Relaxed structures from a DFT study of an N dangling bond (backed by two Si and one Ga) near the interface of Si3N4 on the polar faces of Al0.25Ga0.75N

They can include metastable forms and reference structures, such as a clean host or a free molecule. Learned potentials proposed many of the starting structures, and made any amorphous part.

A reaction's end (Al20Ga55H22N146Si50, charge +1), relaxed in r2SCAN:
293
Lattice="11.4786 0 0 -0.4415 11.4701 0 -0.3003 -0.2072 23.7841" pbc="T T T"
H 7.284 10.299 0.017
N 10.199 1.203 0.469
N 0.043 6.635 0.542
N 9.174 4.411 0.68
N 6.992 1.98 0.774
N 3.832 2.718 0.835
N 0.75 3.526 0.838
N 6.092 5.028 0.77
N 2.129 8.898 0.833
N 10.565 9.681 0.814
N 4.303 11.083 0.775
N 1.638 0.419 0.945
N 8.305 7.37 0.92
N 5.247 8.042 0.905
N 3.102 5.806 0.953
N 7.471 10.42 1.002
Ga 8.741 2.499 1.243
Ga 10.14 7.859 1.334
Al 9.252 10.967 1.309
Ga 6.542 0.277 1.418
Ga 3.365 0.896 1.439
Al 0.402 1.683 1.352
Ga 5.692 3.187 1.398
Ga 10.95 4.874 1.403
Ga 1.788 7.054 1.377
Al 0.841 10.184 1.407
Ga 2.576 4.092 1.46
Ga 7.838 5.573 1.451
Al 4.772 6.272 1.452
Ga 6.99 8.631 1.545
Ga 3.906 9.33 1.491
N 8.795 2.511 3.248
N 9.233 10.933 3.226
N 0.363 1.75 3.266
N 10.968 4.842 3.312
N 10.108 7.837 3.291
N 0.866 10.072 3.316
N 6.534 0.201 3.364
N 3.495 0.95 3.38
N 5.668 3.317 3.353
N 2.58 4.055 3.402
N 7.83 5.543 3.37
N 4.827 6.323 3.369
N 1.741 7.106 3.367
N 3.902 9.314 3.414
N 6.953 8.607 3.451
Ga 1.688 0.44 3.918
Ga 10.101 1.236 3.937
Ga 7.003 2.007 3.929
Al 3.047 5.825 3.93
Ga 10.551 9.644 3.927
Ga 3.909 2.75 3.983
Ga 0.808 3.513 3.964
Ga 9.206 4.281 3.953
Al 6.093 5.051 3.974
Ga -0.029 6.604 3.993
Ga 8.338 7.337 3.98
Al 5.222 8.073 4.013
Al 2.143 8.851 3.992
Ga 7.462 10.429 3.966
Ga 4.351 11.137 4.027
N 1.701 0.449 5.887
N 10.103 1.218 5.889
N 6.995 1.947 5.899
N 3.903 2.744 5.922
N 0.783 3.534 5.917
N 9.261 4.29 5.902
N 6.116 5.035 5.859
N 3.006 5.835 5.851
N -0.022 6.547 5.944
N 8.345 7.349 5.917
N 5.2 8.119 5.893
N 2.172 8.839 5.892
N 10.542 9.639 5.878
N 7.431 10.444 5.917
N 4.379 11.116 5.977
Al 6.557 0.2 6.524
Ga 3.466 0.954 6.546
Ga 0.39 1.727 6.55
Ga 8.769 2.49 6.51
Ga 5.678 3.25 6.527
Ga 2.577 4.041 6.52
Al 10.992 4.789 6.525
Ga 7.884 5.546 6.501
Ga 4.783 6.31 6.518
Al 1.728 7.084 6.495
Ga 10.123 7.861 6.535
Ga 6.986 8.633 6.504
Al 3.9 9.354 6.52
Ga 0.839 10.13 6.539
Ga 9.219 10.906 6.539
N 6.549 0.198 8.429
N 11.007 4.768 8.425
N 7.842 5.538 8.441
N 1.735 7.078 8.387
N 3.929 9.312 8.412
N 3.443 0.99 8.504
N 0.425 1.682 8.52
N 8.764 2.491 8.453
N 5.642 3.272 8.485
N 2.623 3.993 8.481
N 4.838 6.302 8.479
N 10.121 7.89 8.482
N 6.957 8.611 8.452
N 0.856 10.169 8.508
N 9.223 10.901 8.492
Ga 9.216 4.294 9.037
Al 6.119 5.017 9.044
Ga -0.026 6.576 9.036
Ga 8.326 7.346 9.015
Al 5.232 8.077 9.027
Al 1.74 0.435 9.126
Ga 10.093 1.225 9.104
Ga 6.986 1.981 9.077
Al 3.911 2.742 9.088
Ga 0.858 3.49 9.133
Ga 3.032 5.799 9.087
Ga 2.159 8.842 9.112
Ga 7.441 10.395 9.083
Ga 4.321 11.118 9.052
Ga 10.57 9.678 9.183
N 6.141 4.984 10.944
N 8.355 7.365 10.932
N 5.22 8.072 10.919
N 1.737 0.418 11.025
N 7.028 1.958 11.05
N 3.917 2.748 10.994
N 9.211 4.29 10.969
N 2.98 5.824 11.045
N -0.003 6.605 10.967
N 7.445 10.397 11.05
N 4.278 11.026 10.996
N 10.053 1.291 11.052
N 0.854 3.439 11.133
N 2.18 8.786 11.086
N 10.566 9.734 11.207
Ga 4.801 6.259 11.548
Ga 6.473 0.145 11.581
Al 0.363 1.579 11.648
Al 8.752 2.564 11.573
Ga 5.675 3.212 11.614
Ga 10.991 4.829 11.574
Ga 7.875 5.602 11.569
Ga 10.117 7.878 11.591
Ga 6.993 8.587 11.558
Al 3.928 9.25 11.597
Ga 3.493 0.944 11.68
Al 1.68 7.052 11.681
Ga 2.624 4.034 11.759
Ga 9.149 11.017 11.761
Ga 0.942 10.122 11.861
H -0.189 3.011 12.886
H 0.247 0.761 13.08
H 10.712 2.571 13.051
H 3.702 1.113 13.268
N 6.087 0.006 13.417
N 8.78 2.95 13.406
N 10.691 5.206 13.482
N 8.028 5.77 13.502
N 5.035 6.101 13.457
N 10.003 7.757 13.492
N 6.977 8.294 13.456
N 1.397 7.118 13.568
N 4.047 8.679 13.56
N 5.573 3.125 13.738
N 2.983 4.285 13.663
N 8.994 0.007 13.814
N 1.558 9.82 13.816
H 6.56 3.349 13.922
H 4.249 9.617 13.947
Si 9.092 4.557 13.964
Si 8.382 7.417 14.014
Si 5.486 7.628 14.049
Si -0.209 6.766 14.141
Si 4.597 4.646 14.224
Si 2.369 8.342 14.328
Si 5.592 1.33 14.443
H 0.458 2.738 14.354
H 9.306 10.996 14.358
Si 6.938 11.166 14.487
Si 8.777 1.721 14.584
N 0.527 3.517 14.996
Si 2.161 3.985 15.129
Si 0.867 10.637 15.079
N 7.222 1.358 15.183
N 1.491 0.852 15.362
N 10.65 10.667 15.531
N 9.123 4.329 15.639
N 10.101 1.887 15.715
N 3.316 2.787 15.727
N 8.463 7.87 15.715
N 4.626 0.491 15.763
N 5.676 7.658 15.762
N 6.564 10.173 15.795
N -0.385 6.795 15.887
Si 10.576 3.52 16.023
N 4.725 4.841 15.955
N 2.793 8.066 16.02
Si -0.136 0.829 16.132
Si 2.995 1.202 16.134
H 8.962 5.135 16.229
N 1.964 5.305 16.267
Si 7.025 8.591 16.304
N 1.284 10.079 16.734
Si 4.537 3.356 16.847
Si 9.804 7.597 16.757
Si 4.362 7.953 16.758
Si 5.255 10.885 16.779
H 6.415 2.074 16.927
Si 0.5 5.776 17.026
Si 3.463 5.421 17.067
Si -0.371 10.223 17.148
Si 2.495 9.199 17.446
N 4.231 9.601 17.386
N 11.067 4.231 17.47
N 5.683 2.368 17.581
H 6.808 6.058 17.697
N 2.577 1.375 17.785
N 10.307 8.933 17.794
N -0.169 0.342 17.851
N 6.845 0.133 18.031
N 9.394 6.453 17.954
N 4.069 6.722 17.962
N 7.077 8.774 18.015
N 3.488 4.018 18.054
H 2.018 0.637 18.185
H 8.716 2.162 18.542
N 0.599 6.763 18.457
Si 7.922 6.007 18.658
Si 7.363 10.371 18.736
Si 2.657 2.746 18.801
Si 10.053 3.902 18.916
Si 5.909 1.284 19.015
N 9.633 2.223 18.977
N 8.35 4.443 19.202
Si 10.561 6.527 19.24
N 2.096 8.87 19.181
Si 10.348 0.702 19.279
N 8.971 10.685 19.357
Si 10.105 9.314 19.497
Si 6.497 8.14 19.583
Si 4.273 6.3 19.689
N 4.971 -0.048 19.81
N 1.286 3.044 19.824
Si 1.602 7.288 19.8
N 10.924 4.991 19.939
N 3.803 2.318 19.98
N 5.417 4.917 20.016
N 2.562 5.878 20.131
N 7.493 6.876 20.111
N 4.888 7.941 20.136
N 6.392 2.493 20.225
N 9.891 7.79 20.178
N 6.633 9.771 20.175
Si 7.107 4.058 20.3
N 2.133 0.337 20.356
Si 1.711 10.081 20.432
Si 1.12 4.669 20.477
N -0.034 9.904 20.452
Si 4.887 3.385 20.615
Si 3.765 0.755 20.652
Si 4.775 9.752 20.661
Si 1.116 1.608 20.91
N 10.978 0.947 20.995
H -0.397 10.714 20.972
Si 8.688 7.389 21.335
N 0.696 7.381 21.415
H 0.159 8.249 21.38
N 3.128 9.894 21.526
Si 7.253 10.113 21.776
N 8.358 0.302 22.012
N 7.345 4.331 22.036
N 0.773 4.841 22.189
N 9.543 6.042 22.219
N 8.199 8.766 22.18
N 4.065 0.953 22.329
N 4.502 3.658 22.27
N 5.522 10.162 22.261
H 7.557 0.843 22.363
Si 9.8 1.267 22.378
N 1.661 2.305 22.395
N 10.106 3.048 22.377
H 5.468 6.146 22.397
Si -0.167 6.253 22.51
Si 8.955 4.414 22.693
Si 5.763 4.757 22.805
Si 4.043 10.838 22.813
Si 3.418 2.422 22.901
Si 0.365 3.36 22.901
H 1.904 8.668 23.595
H 10.209 9.448 23.574
H 7.945 7.316 23.693
H 4.98 7.893 23.669

A reaction's end (Al20Ga55H22N146Si50, charge +1), relaxed in r2SCAN:
293
Lattice="11.4786 0 0 -0.4415 11.4701 0 -0.3003 -0.2072 23.7841" pbc="T T T"
H 7.276 10.322 0.018
N 10.197 1.202 0.475
N 0.042 6.633 0.539
N 9.174 4.409 0.681
N 6.991 1.983 0.783
N 3.833 2.717 0.835
N 0.749 3.523 0.839
N 6.089 5.028 0.767
N 2.126 8.901 0.836
N 10.563 9.683 0.817
N 4.304 11.082 0.776
N 1.636 0.42 0.945
N 3.101 5.807 0.946
N 8.304 7.372 0.917
N 5.244 8.045 0.906
N 7.469 10.425 1.004
Ga 8.742 2.499 1.24
Ga 10.14 7.86 1.326
Al 9.25 10.97 1.31
Ga 6.537 0.28 1.421
Ga 3.36 0.896 1.435
Al 0.404 1.681 1.353
Ga 5.688 3.191 1.396
Ga 10.952 4.875 1.398
Ga 7.835 5.574 1.442
Al 4.764 6.272 1.446
Ga 1.792 7.052 1.369
Al 0.84 10.19 1.407
Ga 2.579 4.099 1.453
Ga 6.987 8.634 1.537
Ga 3.902 9.332 1.491
N 9.229 10.941 3.231
N 0.359 1.757 3.271
N 8.791 2.517 3.253
N 10.966 4.848 3.311
N 10.104 7.845 3.288
N 0.863 10.079 3.32
N 6.529 0.209 3.371
N 3.492 0.957 3.383
N 5.663 3.323 3.356
N 2.577 4.058 3.403
N 7.827 5.549 3.367
N 4.827 6.332 3.369
N 1.737 7.116 3.368
N 6.95 8.616 3.448
N 3.899 9.323 3.418
Ga 1.686 0.447 3.911
Ga 10.099 1.244 3.938
Ga 6.999 2.016 3.925
Ga 9.203 4.289 3.946
Al 3.044 5.832 3.915
Ga 10.55 9.651 3.921
Ga 3.904 2.756 3.981
Ga 0.806 3.521 3.96
Al 6.089 5.06 3.969
Ga -0.031 6.612 3.984
Ga 8.334 7.346 3.968
Al 5.218 8.081 4.007
Al 2.139 8.859 3.989
Ga 7.457 10.437 3.961
Ga 4.345 11.146 4.028
N 3.002 5.848 5.845
N 1.697 0.463 5.891
N 10.1 1.231 5.898
N 6.991 1.961 5.904
N 3.898 2.753 5.928
N 0.778 3.547 5.921
N 9.255 4.302 5.902
N 6.109 5.046 5.858
N -0.028 6.562 5.939
N 8.339 7.363 5.909
N 5.194 8.133 5.89
N 2.167 8.857 5.895
N 10.541 9.654 5.878
N 7.425 10.458 5.918
N 4.372 11.133 5.985
Al 6.55 0.215 6.522
Ga 0.391 1.74 6.548
Ga 8.763 2.503 6.506
Ga 5.671 3.263 6.524
Ga 2.575 4.057 6.511
Al 10.985 4.807 6.512
Ga 7.876 5.561 6.488
Ga 4.776 6.324 6.508
Al 1.725 7.099 6.482
Ga 10.117 7.876 6.521
Ga 6.979 8.645 6.493
Al 3.896 9.369 6.516
Ga 0.836 10.149 6.541
Ga 9.214 10.915 6.529
Ga 3.456 0.967 6.555
N 6.541 0.217 8.435
N 10.995 4.797 8.415
N 7.832 5.557 8.431
N 1.732 7.101 8.376
N 6.95 8.627 8.443
N 3.927 9.333 8.41
N 3.427 1.007 8.528
N 0.427 1.702 8.534
N 8.759 2.505 8.463
N 5.633 3.289 8.491
N 2.618 4.013 8.478
N 4.831 6.32 8.472
N 10.111 7.915 8.468
N 0.854 10.197 8.525
N 9.218 10.912 8.488
Ga 9.204 4.321 9.013
Al 6.109 5.039 9.039
Ga -0.031 6.612 9.012
Ga 8.32 7.365 9.003
Al 5.226 8.094 9.02
Ga 10.095 1.229 9.079
Ga 6.973 2 9.073
Al 3.9 2.764 9.094
Ga 0.85 3.527 9.108
Ga 3.026 5.821 9.08
Ga 2.161 8.861 9.106
Ga 7.433 10.406 9.07
Ga 4.312 11.135 9.052
Al 1.729 0.455 9.165
Ga 10.568 9.692 9.177
N 6.134 5.01 10.936
N -0.01 6.653 10.942
N 8.352 7.381 10.918
N 5.216 8.094 10.91
N 10.074 1.291 11.038
N 3.904 2.773 11.004
N 9.201 4.308 10.957
N 2.969 5.847 11.032
N 7.44 10.409 11.04
N 4.265 11.054 11
N 1.704 0.462 11.121
N 7.03 1.984 11.071
N 0.823 3.507 11.114
N 2.186 8.812 11.078
N 10.571 9.757 11.208
Al 8.768 2.562 11.473
Ga 10.984 4.884 11.496
Ga 4.786 6.282 11.549
Ga 6.471 0.155 11.578
Al 0.368 1.72 11.597
Ga 5.666 3.251 11.631
Ga 7.862 5.626 11.564
Ga 10.103 7.904 11.596
Ga 6.987 8.593 11.555
Al 3.934 9.27 11.605
Ga 3.505 0.979 11.691
Al 1.679 7.079 11.672
Ga 9.141 11.012 11.733
Ga 2.604 4.071 11.778
Ga 0.954 10.11 11.876
H 0.123 1.642 13.188
H 10.173 2.64 13.22
H 3.88 1.178 13.308
N 6.078 -0.032 13.402
N 9.168 2.881 13.371
N 10.829 5.201 13.448
N 5.005 6.114 13.447
N 6.982 8.268 13.442
N 8.082 5.745 13.489
N 1.4 7.162 13.545
N 9.989 7.803 13.489
N 4.061 8.696 13.553
N 5.561 3.16 13.708
N 2.934 4.282 13.655
N 9.022 -0.02 13.831
N 1.581 9.837 13.815
H 0.026 4.543 13.876
Si 9.211 4.622 13.947
H 4.268 9.631 13.946
H 6.51 3.412 13.997
Si 8.393 7.415 14.008
Si 5.485 7.62 14.042
Si -0.199 6.86 14.122
Si 4.538 4.667 14.205
H 0.481 2.619 14.345
Si 2.393 8.349 14.319
Si 5.508 1.316 14.381
H 9.313 10.925 14.369
Si 6.931 11.174 14.468
Si 8.835 1.647 14.638
N 0.546 3.388 15.022
N 7.228 1.412 15.072
Si 2.172 3.906 15.13
Si 0.895 10.597 15.113
N 1.514 0.806 15.36
N 10.67 10.636 15.541
N 9.185 4.275 15.586
N 3.363 2.733 15.698
N 8.459 7.855 15.71
N 4.639 0.448 15.756
N 10.103 1.82 15.79
N 5.688 7.659 15.751
N 6.581 10.186 15.784
N 4.697 4.836 15.935
N -0.392 6.787 15.866
N 2.807 8.045 16.005
Si 3.012 1.174 16.142
Si 10.62 3.444 16.055
Si -0.092 0.788 16.159
H 8.967 5.038 16.217
N 1.944 5.258 16.248
Si 7.032 8.594 16.297
Si 4.531 3.343 16.832
Si 9.797 7.58 16.755
Si 4.37 7.927 16.75
N 1.29 10.024 16.751
Si 5.258 10.864 16.78
H 6.41 2.058 16.914
Si 0.496 5.756 17.012
Si 3.44 5.396 17.056
Si -0.362 10.184 17.163
N 4.243 9.573 17.388
N 11.061 4.216 17.476
Si 2.51 9.162 17.46
N 5.686 2.36 17.57
H 6.811 6.039 17.691
N 2.582 1.354 17.784
N 10.295 8.908 17.798
N -0.14 0.305 17.872
N 9.394 6.426 17.941
N 6.847 0.125 18.025
N 3.487 4.001 18.046
N 4.055 6.701 17.952
N 7.081 8.77 18.006
H 2.051 0.609 18.209
N 0.602 6.748 18.443
H 8.705 2.143 18.604
Si 7.923 5.989 18.654
Si 7.366 10.364 18.736
Si 2.666 2.733 18.794
Si 10.056 3.885 18.924
Si 5.904 1.279 19.009
N 9.648 2.204 18.976
N 8.352 4.425 19.201
Si 10.564 6.511 19.23
N 2.103 8.848 19.191
Si 10.36 0.68 19.288
N 8.973 10.671 19.359
Si 10.103 9.294 19.504
Si 6.498 8.127 19.575
Si 4.273 6.279 19.68
N 4.973 -0.065 19.807
N 1.293 3.027 19.823
Si 1.602 7.267 19.799
N 10.929 4.979 19.937
N 3.813 2.299 19.971
N 5.421 4.903 20.015
N 2.562 5.859 20.127
N 7.494 6.862 20.102
N 4.89 7.925 20.125
N 6.397 2.478 20.226
N 9.894 7.768 20.173
N 6.636 9.756 20.173
Si 7.105 4.046 20.3
N 2.137 0.319 20.361
Si 1.714 10.064 20.438
Si 1.125 4.653 20.475
N -0.033 9.887 20.453
Si 4.89 3.371 20.611
Si 3.77 0.74 20.652
Si 4.777 9.737 20.66
Si 1.123 1.595 20.913
N 10.985 0.931 21.003
H -0.392 10.699 20.972
Si 8.69 7.372 21.328
N 0.702 7.368 21.415
H 0.162 8.233 21.375
N 3.134 9.88 21.531
Si 7.257 10.096 21.774
N 8.364 0.285 22.013
N 7.344 4.322 22.037
N 0.774 4.83 22.187
N 9.544 6.029 22.218
N 8.203 8.748 22.176
H 7.559 0.831 22.346
N 4.069 0.944 22.329
N 4.503 3.649 22.266
N 5.527 10.15 22.261
Si 9.803 1.257 22.379
N 1.665 2.297 22.396
N 10.106 3.037 22.377
H 5.467 6.143 22.392
Si -0.164 6.242 22.504
Si 8.955 4.405 22.691
Si 5.76 4.753 22.798
Si 4.047 10.83 22.812
Si 3.42 2.414 22.899
Si 0.368 3.35 22.899
H 1.902 8.674 23.598
H 10.21 9.454 23.576
H 7.945 7.323 23.69
H 4.973 7.897 23.669

A reaction's end (Al20Ga55H22N146Si50, charge +1), relaxed in r2SCAN:
293
Lattice="11.4786 0 0 -0.4415 11.4701 0 -0.3003 -0.2072 23.7841" pbc="T T T"
H 7.291 10.295 0.017
N 10.198 1.21 0.469
N 0.042 6.64 0.543
N 9.173 4.418 0.68
N 6.992 1.986 0.773
N 3.832 2.724 0.835
N 0.75 3.531 0.838
N 6.09 5.032 0.771
N 2.128 8.902 0.833
N 10.565 9.685 0.815
N 4.302 11.089 0.773
N 1.638 0.423 0.94
N 3.102 5.81 0.947
N 8.304 7.374 0.921
N 5.246 8.046 0.906
N 7.471 10.423 1.001
Ga 8.74 2.504 1.243
Ga 10.139 7.863 1.335
Al 9.252 10.971 1.309
Ga 6.542 0.281 1.415
Ga 3.362 0.901 1.439
Al 0.405 1.686 1.351
Ga 5.691 3.191 1.399
Ga 10.949 4.878 1.404
Ga 1.79 7.056 1.377
Al 0.842 10.19 1.407
Ga 2.577 4.1 1.461
Ga 7.836 5.577 1.452
Al 4.767 6.275 1.454
Ga 6.988 8.634 1.545
Ga 3.905 9.335 1.489
N 8.794 2.513 3.249
N 9.233 10.935 3.227
N 0.362 1.753 3.266
N 10.967 4.843 3.313
N 10.107 7.837 3.292
N 0.866 10.073 3.317
N 6.534 0.203 3.362
N 3.495 0.953 3.382
N 5.667 3.318 3.355
N 2.579 4.057 3.404
N 7.828 5.544 3.372
N 4.825 6.325 3.373
N 1.74 7.107 3.369
N 3.902 9.317 3.413
N 6.952 8.608 3.451
Ga 1.688 0.442 3.915
Ga 10.101 1.238 3.936
Ga 7.002 2.008 3.928
Al 3.045 5.825 3.933
Ga 10.551 9.644 3.925
Ga 3.907 2.753 3.984
Ga 0.808 3.514 3.965
Ga 9.206 4.283 3.954
Al 6.091 5.053 3.976
Ga -0.028 6.604 3.994
Ga 8.336 7.339 3.98
Al 5.22 8.075 4.014
Al 2.143 8.851 3.991
Ga 7.46 10.43 3.964
Ga 4.352 11.138 4.026
N 1.702 0.449 5.887
N 10.102 1.216 5.89
N 6.994 1.947 5.899
N 3.902 2.747 5.926
N 0.782 3.531 5.92
N 9.261 4.29 5.905
N 6.114 5.035 5.862
N 3.004 5.832 5.858
N -0.021 6.541 5.945
N 8.342 7.348 5.917
N 5.198 8.118 5.895
N 2.173 8.836 5.891
N 10.542 9.634 5.876
N 7.43 10.443 5.915
N 4.381 11.114 5.977
Al 6.558 0.2 6.526
Ga 3.471 0.953 6.54
Ga 0.391 1.725 6.548
Ga 8.767 2.489 6.508
Ga 5.677 3.249 6.528
Ga 2.573 4.039 6.528
Al 10.993 4.785 6.528
Ga 7.882 5.545 6.5
Ga 4.78 6.31 6.52
Al 1.727 7.084 6.499
Ga 10.123 7.854 6.531
Ga 6.984 8.633 6.505
Al 3.898 9.353 6.522
Ga 0.84 10.127 6.532
Ga 9.218 10.901 6.532
N 6.555 0.197 8.432
N 11.009 4.757 8.431
N 7.839 5.533 8.441
N 1.731 7.078 8.393
N 3.925 9.312 8.415
N 3.454 0.989 8.496
N 0.426 1.675 8.525
N 8.765 2.489 8.454
N 5.641 3.271 8.489
N 2.611 3.987 8.498
N 4.833 6.3 8.482
N 10.12 7.872 8.474
N 6.954 8.61 8.454
N 0.856 10.166 8.498
N 9.224 10.892 8.483
Ga 9.215 4.293 9.037
Al 6.115 5.018 9.045
Ga -0.025 6.565 9.043
Ga 8.323 7.342 9.01
Al 5.227 8.077 9.03
Al 1.754 0.428 9.105
Ga 10.088 1.213 9.088
Ga 6.988 1.981 9.081
Al 3.911 2.74 9.089
Ga 3.026 5.799 9.093
Ga 2.154 8.844 9.127
Ga 7.446 10.392 9.089
Ga 4.328 11.116 9.052
Ga 0.847 3.478 9.151
Ga 10.572 9.66 9.164
N 6.135 4.988 10.945
N 8.347 7.359 10.926
N 5.213 8.074 10.922
N 1.771 0.425 10.997
N 10.056 1.278 11.04
N 3.919 2.752 10.995
N 9.211 4.293 10.969
N 2.968 5.818 11.05
N -0.001 6.573 10.978
N 4.294 11.028 10.996
N 7.041 1.966 11.059
N 2.163 8.801 11.1
N 7.462 10.398 11.059
N 0.821 3.389 11.199
N 10.56 9.689 11.158
Ga 6.49 0.146 11.584
Al 0.364 1.511 11.57
Al 8.776 2.563 11.57
Ga 5.679 3.218 11.612
Ga 10.991 4.798 11.597
Ga 7.869 5.602 11.562
Ga 4.791 6.262 11.551
Ga 10.116 7.854 11.572
Ga 6.991 8.588 11.555
Al 3.917 9.256 11.598
Ga 3.512 0.944 11.673
Al 1.677 7.061 11.688
Ga 2.615 4.023 11.765
Ga 9.195 10.994 11.768
Ga 0.889 10.161 11.9
H 0.162 0.163 12.821
H 10.988 2.292 13.169
H 3.684 1.112 13.26
N 6.098 0.03 13.42
H -0.097 1.653 13.377
N 8.893 2.954 13.393
N 10.714 5.216 13.515
N 8.038 5.771 13.491
N 5.026 6.113 13.459
N 10.007 7.744 13.48
N 6.98 8.293 13.453
N 1.408 7.129 13.579
N 4.052 8.694 13.564
N 5.566 3.142 13.741
N 2.97 4.297 13.659
N 9.011 0.025 13.829
N 1.567 9.826 13.834
H 6.545 3.385 13.943
H 4.256 9.633 13.948
Si 9.095 4.566 13.965
Si 8.382 7.418 14.011
Si 5.485 7.637 14.048
H 0.311 3.107 14.118
Si 4.584 4.662 14.223
Si -0.191 6.795 14.155
Si 2.378 8.357 14.336
Si 5.608 1.355 14.441
H 9.315 11.002 14.375
Si 6.95 11.195 14.489
Si 8.807 1.737 14.583
N 0.449 3.722 14.906
Si 2.139 4.03 15.117
Si 0.86 10.661 15.072
N 7.242 1.395 15.171
N 1.468 0.894 15.312
N 10.648 10.691 15.545
N 9.086 4.342 15.642
N 10.126 1.924 15.724
N 3.273 2.821 15.73
N 8.466 7.89 15.71
N 4.625 0.527 15.752
N 5.678 7.678 15.762
N 6.567 10.198 15.79
N -0.383 6.82 15.893
Si 10.55 3.564 16.026
N 4.719 4.852 15.954
N 2.793 8.082 16.031
Si -0.129 0.853 16.148
Si 2.976 1.226 16.11
H 8.899 5.148 16.223
N 1.965 5.33 16.278
Si 7.026 8.614 16.299
N 1.294 10.122 16.734
Si 4.517 3.368 16.845
Si 9.804 7.619 16.761
Si 4.366 7.973 16.763
Si 5.253 10.91 16.774
H 6.415 2.11 16.931
Si 0.502 5.803 17.031
Si 3.466 5.441 17.072
Si -0.361 10.244 17.157
Si 2.495 9.224 17.442
N 4.232 9.625 17.38
N 11.075 4.245 17.467
N 5.671 2.39 17.578
H 6.813 6.072 17.692
N 2.57 1.392 17.765
N 10.315 8.951 17.797
N -0.163 0.363 17.86
N 6.842 0.156 18.027
N 9.395 6.468 17.953
N 4.079 6.739 17.965
N 7.078 8.794 18.01
N 3.478 4.036 18.056
H 2.074 0.629 18.2
N 0.599 6.782 18.462
H 8.7 2.182 18.581
Si 7.922 6.024 18.657
Si 7.361 10.392 18.733
Si 2.651 2.757 18.795
Si 10.053 3.917 18.92
Si 5.898 1.302 19.012
N 9.634 2.24 18.977
N 8.35 4.459 19.202
Si 10.56 6.545 19.243
N 2.096 8.889 19.177
Si 10.348 0.718 19.285
N 8.97 10.703 19.355
Si 10.104 9.33 19.501
Si 6.498 8.159 19.58
Si 4.274 6.317 19.692
N 4.967 -0.036 19.806
N 1.285 3.058 19.823
Si 1.603 7.306 19.803
N 10.926 5.007 19.937
N 3.806 2.327 19.966
N 5.415 4.931 20.015
N 2.564 5.896 20.131
N 7.49 6.891 20.108
N 4.889 7.959 20.136
N 6.391 2.509 20.22
N 9.888 7.806 20.179
N 6.633 9.789 20.172
N 2.132 0.352 20.348
Si 7.105 4.074 20.3
Si 1.709 10.097 20.431
Si 1.121 4.684 20.478
N -0.035 9.919 20.454
Si 4.884 3.398 20.611
Si 3.765 0.767 20.651
Si 4.773 9.767 20.66
Si 1.116 1.622 20.91
N 10.978 0.96 20.997
H -0.396 10.729 20.976
Si 8.686 7.404 21.335
N 0.697 7.396 21.418
H 0.157 8.261 21.383
N 3.126 9.908 21.524
Si 7.25 10.129 21.774
N 8.356 0.316 22.011
N 7.343 4.343 22.036
N 0.772 4.853 22.188
N 9.541 6.055 22.218
N 8.194 8.78 22.178
N 4.063 0.965 22.327
N 4.5 3.668 22.266
N 5.52 10.177 22.258
H 7.557 0.856 22.368
Si 9.8 1.278 22.381
N 1.662 2.318 22.393
N 10.106 3.059 22.377
H 5.465 6.155 22.4
Si -0.167 6.265 22.511
Si 8.954 4.425 22.693
Si 5.76 4.765 22.806
Si 4.04 10.85 22.812
Si 3.417 2.432 22.901
Si 0.365 3.371 22.901
H 1.902 8.671 23.596
H 10.21 9.452 23.575
H 7.944 7.317 23.694
H 4.978 7.893 23.67
